Computed values

the dissociative attachment of a free electron to AsF₅ (gas phase, products AsF₄⁻ and F) was studied in CCSD(T)//ωB97X-D3(BJ) (remark: not checked against measurements), where its E_th (thermochemical, 0 K) equals 0.19 eV.
gas-phase NH₃⁺ formation via e⁻ + HfCl₃(NH₃) → HfCl₃ + NH₃⁺ + 2e⁻ was studied in PBE0-D3(BJ)//ωB97X-D3(BJ) (remark: not checked against measurements), where its E_th (thermochemical, 0 K) equals 11.03 eV.
the gas-phase dissociative ionization e⁻ + Y(EtCp)3 → Y(EtCp)2 + EtCp⁺ + 2 e⁻ was studied in r²SCAN-D4//ωB97X-D3(BJ) (remark: not checked against measurements; a ground state's spin is unsure), where its E_th (thermochemical, 0 K) equals 11.58 eV.
the gas-phase dissociative electron attachment e⁻ + PCl2(SMe) → PCl(SMe) + Cl⁻ was studied in CCSD(T)//ωB97X-D3(BJ) (remark: not checked against measurements), where its E_th (thermochemical, 0 K) equals -0.26 eV.
Within CCSD(T)//ωB97X-D3(BJ), the gas-phase dissociative electron attachment e⁻ + GeMe2I2 → GeMeI2 + CH3⁻ (remark: not checked against measurements) is found to have an E_th (thermochemical, 0 K) of 3.18 eV.
Within PBE0-D3(BJ)//ωB97X-D3(BJ), the gas-phase dissociative ionization e⁻ + RhCp(NH3) → Rh(NH3)⁺ + Cp + 2 e⁻ (remark: not checked against measurements) is found to have an E_th (thermochemical, 0 K) of 9.33 eV.
Within PBE0-D3(BJ)//ωB97X-D3(BJ), the gas-phase dissociative ionization e⁻ + TeH(SMe) → Te(SMe)⁺ + H + 2 e⁻ (remark: not checked against measurements; a ground state's spin is unsure) is found to have an E_th (thermochemical, 0 K) of 10.60 eV.
the gas-phase dissociative electron attachment e⁻ + GaMe(NEt2) → Ga(NEt2) + CH3⁻ was studied in ωB97M-V//ωB97X-D3(BJ) (remark: not checked against measurements), where its E_th (thermochemical, 0 K) equals 1.00 eV.
Within PBE0-D3(BJ)//ωB97X-D3(BJ), the gas-phase dissociative ionization e⁻ + PHCl2 → PHCl + Cl⁺ + 2 e⁻ (remark: not checked against measurements) is found to have an E_th (thermochemical, 0 K) of 16.28 eV.
dissociative electron ionisation of an isolated NbF molecule into Nb⁺, neutral F and 2 outgoing electrons was studied in r²SCAN-D4//ωB97X-D3(BJ) (remark: not checked against measurements; an atom's spin-orbit lowering may be too small), where its E_th (thermochemical, 0 K) equals 12.91 eV.
Within ωB97M-V//ωB97X-D3(BJ), the gas-phase dissociative ionization e⁻ + AlCl2(dmae) → AlCl2 + dmae⁺ (rearranged) + 2 e⁻ (dmae: 2-dimethylaminoethoxo) (remark: not checked against measurements) is found to have an E_th (thermochemical, 0 K) of 11.04 eV.
the gas-phase dissociative ionization e⁻ + ZrF4(py) → ZrF4⁺ + pyridine + 2 e⁻ (py: pyridine) was studied in r²SCAN-D4//ωB97X-D3(BJ) (remark: not checked against measurements), where its E_th (thermochemical, 0 K) equals 14.50 eV.
the gas-phase ion-pair formation e⁻ + ZnMe2(NHMe2) → ZnMe(NHMe2)⁺ + CH3⁻ + e⁻ was studied in PBE0-D3(BJ)//ωB97X-D3(BJ) (remark: not checked against measurements), where its E_th (thermochemical, 0 K) equals 7.90 eV.
the gas-phase dissociative electron attachment e⁻ + B(allyl)Cl2 → B(allyl)Cl + Cl⁻ was studied in B2GP-PLYP-D3(BJ)//ωB97X-D3(BJ) (remark: not checked against measurements), where its E_th (thermochemical, 0 K) equals 1.06 eV.
the gas-phase DEA channel Ta(OH)₃ + e⁻ → Ta(OH)₂ + OH⁻ was studied in r²SCAN-D4//ωB97X-D3(BJ) (remark: not checked against measurements; a ground state's spin is unsure), where its E_th (thermochemical, 0 K) equals 3.53 eV.
Within PBE0-D3(BJ)//ωB97X-D3(BJ), the gas-phase dissociative electron attachment e⁻ + ZrCpCl3 → ZrCl3 + Cp⁻ (remark: not checked against measurements) is found to have an E_th (thermochemical, 0 K) of 2.44 eV.
Within r²SCAN-D4//ωB97X-D3(BJ), the dissociative attachment of a free electron to WSCl₃ (gas phase, products WSCl₂⁻ and Cl) (remark: not checked against measurements; a ground state's spin is unsure) is found to have an E_th (thermochemical, 0 K) of 2.05 eV.
Within ωB97M-V//ωB97X-D3(BJ), the gas-phase dipolar dissociation e⁻ + FeCl₂(CO)₃ → FeCl₂(CO)₂⁻ + CO⁺ + e⁻ (remark: not checked against measurements; far from the other functionals; a ground state's spin is unsure) is found to have an E_th (thermochemical, 0 K) of 12.03 eV.
Within PBE0-D3(BJ)//ωB97X-D3(BJ), gas-phase NH₂⁺ formation via e⁻ + Rh(NH₂)₃ → Rh(NH₂)₂ + NH₂⁺ + 2e⁻ (remark: not checked against measurements) is found to have an E_th (thermochemical, 0 K) of 13.95 eV.
the gas-phase dissociative ionization e⁻ + Ni(CO)2(NMe3) → Ni(CO)(NMe3) + CO⁺ + 2 e⁻ was studied in PBE0-D3(BJ)//ωB97X-D3(BJ) (remark: not checked against measurements), where its E_th (thermochemical, 0 K) equals 15.27 eV.
Within r²SCAN-D4//ωB97X-D3(BJ), the gas-phase dissociative ionization e⁻ + SnCl3(OtBu) → SnCl3⁺ + OtBu + 2 e⁻ (remark: not checked against measurements) is found to have an E_th (thermochemical, 0 K) of 11.72 eV.
the gas-phase dissociative electron attachment e⁻ + BMe(OMe) → B(OMe) + CH3⁻ was studied in B2GP-PLYP-D3(BJ)//ωB97X-D3(BJ) (remark: not checked against measurements), where its E_th (thermochemical, 0 K) equals 2.44 eV.
the gas-phase ion-pair formation e⁻ + CoCl(tmeda) → Co(tmeda)⁺ + Cl⁻ + e⁻ (tmeda: tetramethylethylenediamine) was studied in B2GP-PLYP-D3(BJ)//ωB97X-D3(BJ) (remark: not checked against measurements), where its E_th (thermochemical, 0 K) equals 5.92 eV.
Within r²SCAN-D4//ωB97X-D3(BJ), the gas-phase dissociative electron attachment e⁻ + SiEt3 → SiEt2⁻ + C2H5 (remark: not checked against measurements) is found to have an E_th (thermochemical, 0 K) of 1.81 eV.
the gas-phase dissociative electron attachment e⁻ + Ga(CH2SiMe3)Cl2 → Ga(CH2SiMe3)Cl⁻ + Cl was studied in PBE0-D3(BJ)//ωB97X-D3(BJ) (remark: not checked against measurements), where its E_th (thermochemical, 0 K) equals 2.38 eV.
Within PBE0-D3(BJ)//ωB97X-D3(BJ), the gas-phase dissociative electron attachment e⁻ + BMe2(SiCl3) → BMe(SiCl3) + CH3⁻ (remark: not checked against measurements) is found to have an E_th (thermochemical, 0 K) of 4.33 eV.
Within B2GP-PLYP-D3(BJ)//ωB97X-D3(BJ), the gas-phase dissociative ionization e⁻ + ReO2Me → Re(O)Me⁺ + O + 2 e⁻ (remark: not checked against measurements; a ground state's spin is unsure) is found to have an E_th (thermochemical, 0 K) of 15.54 eV.
Within B2GP-PLYP-D3(BJ)//ωB97X-D3(BJ), the reaction SnH(CH=CH2)(g) + e⁻ → SnH(g) + C₂H₃⁻(g) (remark: not checked against measurements) is found to have an E_th (thermochemical, 0 K) of 2.17 eV.
the gas-phase dissociative electron attachment e⁻ + tfac → CH3C(O)CHCCF3⁻ + O (parent molecule: the neutral radical of the trifluoroacetylacetonato ligand) was studied in ωB97M-V//ωB97X-D3(BJ) (remark: not checked against measurements), where its E_th (thermochemical, 0 K) equals 2.80 eV.
the gas-phase dissociative ionization e⁻ + MoCl(PMe3) → MoCl + PMe3⁺ + 2 e⁻ was studied in r²SCAN-D4//ωB97X-D3(BJ) (remark: not checked against measurements), where its E_th (thermochemical, 0 K) equals 9.22 eV.
electron-impact cracking of CBr₃I gas to CBr₃⁺ + I + 2e⁻ was studied in r²SCAN-D4//ωB97X-D3(BJ), where its E_th (thermochemical, 0 K) equals 9.23 eV.
Within r²SCAN-D4//ωB97X-D3(BJ), the gas-phase ion-pair formation e⁻ + GaCl2(SMe) → GaCl(SMe)⁺ + Cl⁻ + e⁻ (remark: not checked against measurements) is found to have an E_th (thermochemical, 0 K) of 8.09 eV.